Compound, Space group, Case, Functional, Remark, Result
a free-standing (101) film of 8 cation layers cut from polar orthorhombic (Pca21) ZrO2, -, "polar axis c, 1×2 cell, with 3 × (F⁻ added on the positive face and O replaced by F on the negative face) per 74 Å² cell", LDA on r2SCAN+rVV10 geometries, not checked against measurements; includes the effect of the field from its faces' net charge; the bare film is only metastable, "E(modified film + released H2O) − E(bare film + consumed HF), per pair of charges added to the faces -3.398 eV"
a-SiO2 with a low mass density, -, "reaction Si-O + H2 → Si-H + H-O of one molecule with one Si-O bond, one representative site, d(Si–O) = 1.61 Å, ∠Si–O–Si = 125°, attacked Si bound to 4 O, leaving O to 2 Si", rev-vdW-DF2 on r2SCAN+rVV10 geometries, the same calculation in r2SCAN+rVV10 missed its lab check on reaction energies; the glass is a bond-switching model, ΔEr with respect to the isolated gas molecule and the empty glass host (exothermic if < 0) 1.72 eV
m-HfO2, -, "oxygen divacancy (Va_O–Va_O), on O bonded to 4 Hf at 2.20 Å on average and O bonded to 3 Hf at 2.08 Å on average, magnetization 1 μB per cell at charge +1 and 0 μB per cell at charge 0", HISS, -, "configuration-coordinate difference ΔQ between the q = +1 and q = 0 equilibrium geometries 3.01 amu^½ Å; largest atom displacement on changing charge state, +1/0 0.15 Å"
amorphous In-Ga mixed oxide with a molar In-to-Ga ratio of 1:1, -, hydroxyl's O at interstitial H (charge +1), HSE06 ΔSCF on r2SCAN geometries, "a learned potential made the glass; without the cell's charged background, about 0.2 eV higher per unit of positive charge; some sites include a lasting rearrangement of the glass", "mean core-level binding-energy shift ΔEB of O 1s (9 sites bonded to 1 In and 1 Ga, zero at the O average of the defect-free film) 1.25 eV"
wurtzite GaN, P63mc, "B-Be pair (B_Ga–Be_i), charge-state-specific ground-state geometry", DFT (r2SCAN), not checked against measurements, "P_min (q = +2, EF at VBM), lowest principal value of the elastic dipole tensor Pij (P > 0 for expansion) -10.7 eV; intermediate principal double-force moment of the defect (elastic dipole, positive = expansive), charge +2, Fermi level at the top of the valence band -2.5 eV; P_max(q = +2, EF = E_VBM), largest eigenvalue of the elastic dipole tensor (positive = expansion) 8.8 eV"
2H-MoSe2, P63/mmc, substitutional Ag impurity at the Mo site (Ag_Mo), DD-RSH-CAM, -, nearest-neighbor Ag-Se distance (charge state -2) 2.56 Å; displacement of Ag from the lattice site in charge state -2 0.36 Å
rhodium silicide RhSi, Pnma, "V_Si–Cl complex, Cl coordinated by 6 Rh and 2 Si, vacancy formation energy included, Cl referenced to Cl2 gas and removed Si to elemental Si", RPBE on rescaled r2SCAN geometries, not checked against measurements, solution energy E_sol excluding zero-point energy 3.30 eV; heat of solution with the ZPE correction calculated in r2SCAN 3.32 eV
amorphous In-Zn mixed oxide with a molar In-to-Zn ratio of 1:2, -, "O atom (neighbours In at 2.08 Å (which has 5 O), In at 2.15 Å (6 O), In at 2.16 Å (6 O); 2.51 Å from the defect) at interstitial H (charge -1; as H on metal; nearest metals In at 1.9 Å, Zn at 2.0 Å, In at 2.2 Å, In at 3.2 Å and In at 3.2 Å)", DFT (r2SCAN), such values missed their lab check; a learned potential made the glass; usually not the lowest form at this charge, ¹⁷O quadrupole coupling constant (C_Q) 5.63 MHz; asymmetry ηQ of the quadrupole coupling tensor 0.48